Simulation summary

- Al6Ge5 (R-3c), Si-for-Ge substitution (SiGe) (6-fold site), 1 in 30: r²SCAN calculated widest gap near the Fermi level 0.656 eV, calculated gap between filled and empty levels 0.656 eV
- Ta6Nb5 (C2/m): PBEsol volume 17.6 Å³ per atom
- LaPt (Fm-3m), (110) surface, 8.4 Å film: CHGNet 0.3.0 (machine-learned potential) surface energy 0.69 J/m²
- Ga2Al4As5Sb (R3), Si-for-Ga substitution (SiGa) (next to 4 As), 1 in 8: r²SCAN lattice constant a 7.034 Å, lattice constant c 20.06 Å, mean distance from the doped site to its 4 nearest neighbours 2.449 Å, change in volume per atom 0.138 %
- PbSnSSe (P2/m), Bi substituting for Pb (next to 4 S and 2 Se), 1 in 8: HSE06 (remark: doubtful: the cells may differ in a second way, such as a distortion that only some of them made, so their differences needn't come from the stated change) substitution energy 0.93 eV
- Y3PdAuAgIn3 (P3), neutral Y-site vacancy (VY), 27-atom cell: PBEsol (remark: doubtful) density of states within about 0.4 eV of the Fermi level 0.525 states/eV per atom
- TiSi2 (P3212), Pb-for-Ti substitution (PbTi), 1 in 9: r²SCAN density of states within about 0.4 eV of the Fermi level 0.370 states/eV per atom
- FeCuPt3Pd4 (Fmm2): EAM (force field) volume 13.9 Å³ per atom
- Hf2ZrTiSe8 (P1), Cl substituting for Se (site 4 of 8), 1 in 16: optPBE-vdW substitution energy -0.70 eV
- Ca2AuO2Br (R-3m), (11-20) facet, 7.5 Å film: PBEsol ionization potential 4.27 eV
- LiAgAl2Se4 (I-4): vdW-DF-cx hole mass (harmonic mean over directions) 1.409 m_e, shear modulus (Hill average) 15.42 GPa, Young's modulus (Hill average) 41.72 GPa, elastic constant C11 61.80 GPa, elastic constant C12 38.14 GPa, elastic constant C13 41.89 GPa
- Pt5Se7STe2 (P-1), close pair: HSE06+D3(BJ) density of states within about 0.4 eV of the Fermi level 0.160 states/eV per atom
- MgHgS2 (Pmc21): PBEsol lowest optical phonon at the zone centre (negative if imaginary) 24.72 cm⁻¹
- Sn5Te6 (C2/m), (110) surface, 18.6 Å film: HSEsol (remark: doubtful: it includes the strain energy of another functional's geometry) surface energy 0.23 J/m²
- Co5In2Ni (Cm): PBEsol density of states within about 0.4 eV of the Fermi level 1.139 states/eV per atom, spin polarisation near the Fermi level -61.34 %, largest spin moment on one atom 1.861 μB
- Ta2W4Mo (Cm), (010) facet, 11.2 Å film: r²SCAN density of states within about 0.2 eV of the Fermi level 0.586 states/eV per atom